DFT results

a learned potential, which relaxed it where DFT didn't gives LaPtAs (I41md) a volume of the structure optimised with an ML potential alone of 22.16 Å^3/atom, a MLIP formation energy of the MLIP-relaxed structure of -1.366 eV per atom and an energy above hull after MLIP-only relaxation of 23 meV per atom.

r²SCAN predicts that orthorhombic lead hafnate (Pbam) has a r2SCAN-calculated ε_inf of 5.54.

r²SCAN, with a core hole gives AlIr2Li5Si2 (R3m) (element: Al) a site-averaged aluminum 2p3/2 XPS binding energy calculated with a core hole of 72.72 eV and a ΔE_B of Al 2p3/2 (max − min over sites) of 0.00 eV.

r²SCAN gives AlGaSiZr (I4/mmm) an atomic volume of 16.6 Å^3/atom.